First-principles data

Formula	Symmetry	System	Method	Remark	Result
In + In system (two neutral atoms in free space)	-	most stable electronic state found, E = 0 for the dissociated atoms	scalar-relativistic LDA	not checked against measurements	interaction potential at an internuclear distance of 1.4 Å 46.89 eV; interaction potential at an internuclear distance of 1.5 Å 30.07 eV; interaction potential at an internuclear distance of 1.6 Å 19.17 eV; interaction potential at an internuclear distance of 1.8 Å 7.288 eV; interaction potential at an internuclear distance of 2 Å 2.015 eV; interaction potential at an internuclear distance of 2.2 Å -0.333 eV
a-SiC:H (42 at.% H, Si₄₀C₄₄H₆₀)	-	reaction Si-C + H2O → Si-OH + H-C of one molecule with one Si-C bond, at one 1.92 Å bond picked for a low transition state, with the attacked Si bonded to 1 H and 3 C, and the leaving C to 4 Si at angles of 82°, 110° and 130° to the bond, before the molecule comes	r2SCAN+rVV10	the glass is a bond-switching model	Bader effective charge of the Si being attacked 2.71 e; QTAIM charge of the leaving C atom -2.68 e
amorphous In-Ga oxide (In:Ga = 1:5)	-	O atom (neighbours Ga at 1.86 Å (which has 5 O), Ga at 1.93 Å (4 O), In at 2.07 Å (6 O); 3.8 Å from the defect) at an O vacancy holding two H (charge 0; as two H on metals; the missing O was bonded to 3 Ga; nearest metals Ga at 2.0 Å, Ga at 2.0 Å, Ga at 2.5 Å, Ga at 3.2 Å and Ga at 3.6 Å)	r2SCAN ΔSCF	not checked against measurements; a learned potential made the glass	O 1s core-level binding energy shift relative to the O average in the defect-free film -0.45 eV
Al₂O₃ (amorphous)	-	reaction Al-O + H2O → Al-OH + H-O of one molecule with one Al-O bond, attack at the Al of one AlO5 unit, 1.78 Å bond taken as typical, leaving O shared by 3 Al at 129° and 136° to this bond	transition-state theory on r2SCAN+rVV10	not checked against measurements; a learned potential made the glass; other bonds change too; the search is unsure in glasses with a metal; includes the molecule's move from another atom, where it may react more easily; rough, as the saddle's unstable mode wasn't resolved; the attacked bond doesn't fully break; a higher saddle may lie on the way; no tunnelling or back reaction	log10 of the reaction rate constant k in s⁻¹ at 400 °C, starting from the molecular precursor state beside the bond 1.8; log10 of the reaction rate constant k in s⁻¹ at 900 °C, starting from the molecular precursor state beside the bond 6.3
Ca₂Cu	Pnma, orthorhombic	DFT-r2SCAN optimised structure, b0 < a0 < c0	LAK	without dispersion, so weakly bound layers or chains may lie too far apart	ρ₀λ product along a (constant mean free path approximation) 20.9 ×10⁻¹⁶ Ω m²; resistivity–mean free path product for transport along b, constant-λ approximation 16.4 ×10⁻¹⁶ Ω m²; ρ₀λ product along c (constant mean free path approximation) 19.7 ×10⁻¹⁶ Ω m²; resistivity times electron mean free path (same λ for all states, from the directional mean of the conductivity) 18.8 ×10⁻¹⁶ Ω m²
Al₅W	P6₃22, hexagonal	relaxed using the r2SCAN functional	r2SCAN + SOC + Boltzmann transport with a constant mean free path	the same calculation in r2SCAN missed its lab check	ordinary RH at 295 K (H ∥ a, low-field limit, negative if electron-like) -5.35 ×10⁻¹⁰ m³/C; ordinary Hall coefficient R0 in the low-field limit (T = 295 K, H ∥ c, negative for electrons) -0.207 ×10⁻¹⁰ m³/C; direction-averaged ordinary low-field Hall coefficient RH at 295 K (negative for electrons) -3.64 ×10⁻¹⁰ m³/C
diffusion of the Cu self-interstitial along the metastable form of the coincidence interface of Al-terminated θ-CuAl2(001) with Ta-terminated WC-type TaN(0001)	-	matched at 3:15 surface cells, rotated by 15°, TaN strained by 0.1% and -3.7%	DFT-r2SCAN	this method missed its lab check; an idealized interface; may depend on the cell's width; the clean interface may be only metastable	migration energy along [010] 0.77 eV; migration energy along [1̄00] 0.77 eV; lowest-direction migration energy relative to bulk 0.03 eV; migration barrier in the easiest direction minus the bulk's, plus the segregation energy -1.06 eV
the gas-phase reaction GaH2(OSiMe3) → GaH + SiMe3(OH)	-	-	PBE0-D3(BJ)	not checked against measurements	one-step enthalpic barrier at 298 K 227.1 kJ mol⁻¹; one-step entropy change on activation at 298 K and 1 bar 12 J/(mol K)
transition state of the gas-phase ligand exchange TaF5 + SiH3N(CH3)2 → Ta(N(CH3)2)F4 + SiH3F	-	on the singlet potential energy surface	ωB97X-D3(BJ)	-	breaking Ta–F bond length 2.21 Å; Mayer bond order of the breaking Ta–F bond 0.31; breaking Si–N bond length 2.35 Å; Mayer bond order of the breaking Si–N bond 0.32; incipient Ta–N bond distance 2.07 Å; Mayer bond order of the developing tantalum–nitrogen bond 0.82
amorphous Si3N4 with 4.3 NH2 and 4.3 NH per nm²	-	ethanol adsorbed, 1.16 nm² cell	optB88-vdW//r2SCAN+rVV10	not checked against measurements; one patch of a glass that a learned potential made; the slab has a lower form	molecular ΔE_ads (negative for binding) -0.90 eV
Si(001)-(2×1), otherwise clean, 1 subsurface C atom under the site	-	reaction SiH3* → SiH2* + H* (decomposition of an adsorbed fragment; the group's H moves to a surface Si atom that is three or more bonds from its site, and its Si atom bonds to a surface Si atom that is two bonds from its site) at the two atoms of one dimer (Si-SiH3 and Si-H), 2.36 nm² supercell	r2SCAN+rVV10	-	R(H-Si) in the transition-state geometry, new bond 1.77 Å; R(Si-Si) in the transition-state geometry, new bond 3.10 Å; R(Si-H) in the transition-state geometry, bond broken 1.86 Å; lower bound on the imaginary mode frequency at the first-order saddle point 384 cm^-1
gas-phase ion-pair formation e⁻ + Se(OH)(OiPr) → Se(OiPr)⁺ + OH⁻ + e⁻	-	-	PBE0-D3(BJ)//ωB97X-D3(BJ)	not checked against measurements	thermodynamic energy threshold E_thr at 0 K 9.52 eV
amorphous InGaZnO4	-	O atom (neighbours Ga at 1.97 Å (which has 4 O), Zn at 2.03 Å (5 O), In at 2.09 Å (5 O), In at 2.33 Å (4 O); 2.39 Å from the defect) at an O vacancy (charge 0; the missing O was bonded to 1 In, 2 Ga and 1 Zn; nearest metals In at 1.6 Å, Zn at 2.0 Å, Ga at 2.3 Å, Ga at 2.5 Å and Ga at 2.8 Å)	HSE06 on r2SCAN geometries	such values missed their lab check; a learned potential made the glass; the sign means little, as η is near 1	¹⁷O quadrupolar coupling constant C_Q -1.67 MHz; electric field gradient asymmetry parameter 0.91
Σ9 (111)/(-1-15)[1-10] asymmetric tilt grain boundary in fluorite NiSi2	-	-	DFT-r2SCAN	a lower structure may exist	minimum Ni–Ni separation 2.45 Å; minimum Ni–Si separation 2.15 Å; minimum Si–Si separation 2.34 Å
(101) twin boundary in the monoclinic phase of ZrO₂	-	-	DFT-r2SCAN	not checked against measurements; a lower structure may exist	σGB (grain boundary energy) 0.550 J m⁻²; interfacial excess volume per unit area 0.10 Å
layered hexagonal (held flat) AlN with Sc on 41.7% of the cation sites, with the dopants confined to every second basal plane	-	stress-free, Al28Sc20N48 cell	HSE06 on r2SCAN+rVV10 geometries	not checked against measurements	ΔE relative to wurtzite 71.8 meV per formula unit
wurtzite GaN	-	Y_Ga, defect charge q = 0, n_def = 1 × 10^20 cm^-3, T = 300 K, RTA solution	PBEsol (partly with r2SCAN force constants) + T-matrix and Boltzmann transport	the same calculation in r2SCAN missed its lab check; from a small supercell, whose images affect the defect strongly	ν at 50% cumulative κL 2.5 THz; cutoff phonon mean free path for 50% accumulation of κ_lat 230 nm
gas-phase dissociation Rh(hfac)(cod)⁺ → Rh(cod)⁺ + hfac	-	cod: 1,5-cyclooctadiene, hfac: hexafluoroacetylacetonato	ωB97M-V//ωB97X-D3(BJ)	not checked against measurements	0 K dissociation energy 3.15 eV
a-In–Ga–Zn–O with cation ratio In:Ga:Zn = 5:1:3	-	O atom (neighbours In at 2.00 Å (which has 5 O), In at 2.04 Å (5 O), In at 2.09 Å (6 O); 2.96 Å from the defect) at an O vacancy (charge +1; the missing O was bonded to 3 In and 1 Zn; nearest metals Zn at 1.8 Å, In at 2.2 Å, In at 2.3 Å, In at 2.5 Å and In at 3.6 Å)	LAK on r2SCAN geometries	a learned potential made the glass; it may ionize in a larger cell; this form is never the stable one in HSE06	local s spin magnetization inside the PAW sphere 0.004 electrons; p component of the local spin magnetization in the PAW sphere 0.044 electrons
the transition state of the gas-phase ligand exchange GeCl4 + SiH2Cl2 → GeHCl3 + SiHCl3	-	singlet path	ωB97X-D3(BJ)	-	incipient Si–Cl bond distance 2.28 Å; Mayer bond order of the developing silicon–chlorine bond 0.71
NbSi2	P6222	free-standing 0.37 nm thick (10-10) film, 5 atomic layers, both faces Si-terminated and cut 0.66 Å above the next Si layer, 300 K, current along [0001]	PBEsol on rescaled r2SCAN geometries	not checked against measurements	ballistic conductance per unit width for a Fermi level shift of -0.2 eV 2.15 G₀/nm; ballistic conductance per unit width for a Fermi level shift of -0.1 eV 1.90 G₀/nm; ballistic conductance per unit width for a Fermi level shift of +0.1 eV 2.14 G₀/nm; ballistic conductance per unit width for a Fermi level shift of +0.2 eV 2.94 G₀/nm
substrate-free Hf₀.₅Zr₀.₅O₂ film with a thickness of 8 cation layers, cut parallel to the (101) plane of the polar Pca21 crystal	-	polarization along c, alternating Hf/Zr cation planes, biaxially strained by +1.5%, bare surfaces	r2SCAN+rVV10	not checked against measurements; it may have no barrier to the lower form; only metastable	layer-resolved ECoN, cation layer 1 from the positive (P+) polar surface 5.0; layer-resolved ECoN, cation layer 2 from the positive (P+) polar surface 6.6; layer-resolved ECoN, cation layer 3 from the positive (P+) polar surface 6.6; layer-resolved ECoN, cation layer 4 from the positive (P+) polar surface 6.5; layer-resolved ECoN, cation layer 5 from the positive (P+) polar surface 6.4; layer-resolved ECoN, cation layer 6 from the positive (P+) polar surface 6.4
Hf₀.₅Zr₀.₅O₂:Fe (Pca2₁, 18.8% cation-site substitution, 4.69% of O sites vacant for charge balance)	-	mechanically free, single Hf₁₃Zr₁₃Fe₆O₆₁ SQS, monodomain, long axis as 1, polarization as 3, sign of P taken from the fluorite reference	r2SCAN+rVV10	not checked against measurements; an electronic state is unsure	piezoelectric stress coefficient e33 -1.53 C m⁻²; piezoelectric stress coefficient e31 -1.27 C m⁻²; piezoelectric stress coefficient e32 -1.33 C m⁻²; piezoelectric stress coefficient e15 -0.18 C m⁻²; piezoelectric stress coefficient e24 0.57 C m⁻²
a-In–Ga–Zn–O with cation ratio In:Ga:Zn = 2:2:1	-	In atom (bonded to 5 O; to 6 O without the defect; 3.17 Å from the defect) at interstitial H (charge -1; as a hydroxyl; nearest metals Ga at 2.6 Å, In at 2.6 Å, Ga at 2.6 Å, In at 2.7 Å and Ga at 3.1 Å)	DFT-r2SCAN	such values missed their lab check, which had only other elements; a learned potential made the glass; it may ionize in a larger cell; metals trap two of the electrons, and in HSE06 such forms are almost never as stable as charge +1; the sign means little, as η is near 1	C_Q (e²qQ/h) of ¹¹⁵In -114 MHz; electric field gradient asymmetry parameter 0.94
pair of neutral Li and Ba atoms in vacuum	-	most stable electronic state found, E = 0 for the dissociated atoms	scalar-relativistic ωB97M-V	not checked against measurements	interaction potential at an internuclear distance of 1.4 Å 12.65 eV; interaction potential at an internuclear distance of 1.5 Å 9.165 eV; interaction potential at an internuclear distance of 1.6 Å 6.730 eV; interaction potential at an internuclear distance of 1.8 Å 3.889 eV; interaction potential at an internuclear distance of 2 Å 2.547 eV; interaction potential at an internuclear distance of 2.2 Å 1.727 eV
gas-phase dissociative ionization e⁻ + HfCp(NMe2)3 → Hf(NMe2)3 + Cp⁺ + 2 e⁻	-	-	PBE0-D3(BJ)//ωB97X-D3(BJ)	not checked against measurements	thermodynamic energy threshold E_thr at 0 K 12.47 eV
SiMe3(NHSiMe3) adsorbed on bare Si(100), with buckled dimers (p(2×2))	-	coverage 0.85 per nm², reacted: split into SiC3H9 (on Si) and SiC3H10N (on Si), 1 Si-N bond opened	HSE06-D3//r2SCAN+rVV10	the same calculation in r2SCAN+rVV10 missed its lab check; other products may be lower	adsorption energy with surface reaction, referenced to the gas-phase molecule (exothermic negative) -2.88 eV
dissociation of adsorbed CH₃C(CH₃)N into adsorbed CH₃C(CH₂)N and H on Mo(110)	-	-	optB88-vdW//rev-vdW-DF2	the same calculation in rev-vdW-DF2 missed its lab check	forward activation barrier from the adsorbed reactant 0.62 eV
Si0.5Ge0.5(100)-(2×1), with one Cl on each dimer atom	-	etch step (*Si)2GeCl2 + Cl(g) → (*Si)GeCl3 + *Si• (Cl• breaking the Ge-Si back bond, from the Ge side; once the site has reacted with 1 Cl2), at a site where one Ge atom starts bonded to Cl at 2.14, Cl at 2.24, Si at 2.37, Si at 2.46 Å, 1.22 nm² cell	r2SCAN+rVV10	this method missed its lab check on barriers; includes the strain of a crowded layer; its electronic state is in doubt; one random arrangement of the alloy; semilocal DFT tends to lower or remove radicals' barriers; the etchant has already bound at the start; the path was followed in a higher electronic state; the saddle covers only part of the step; the saddle may be that of another motion	activation barrier in the reverse direction 0.86 eV
gas-phase EI fragmentation CoF₂ + e⁻ → [CoF]⁺ + F + 2e⁻	-	-	PBE0-D3(BJ)//ωB97X-D3(BJ)	not checked against measurements	thermodynamic energy threshold E_thr at 0 K 13.92 eV
the gas-phase reaction GaMe2(StBu) → GaMe2 + StBu	-	-	PBE0-D3(BJ)	-	Ga-S bond distance to the departing ligand in the reactant complex 2.196 Å; Σ(Wiberg-Mayer bond orders) to the leaving ligand 1.13; inverse compliance constant of the breaking bond 200 N/m; total Bader charge of the departing ligand in the reactant complex -0.48 e; vertical bond dissociation energy, electronic energy only 359 kJ mol⁻¹
surface reaction SiF₃CH₃(ad) → CH₃(ad) + SiF₃(ad) on Si-terminated MoSi₂(101̄1) (hexagonal phase)	-	-	RPBE//rev-vdW-DF2	not checked against measurements	ΔrE for separately adsorbed species 0.13 eV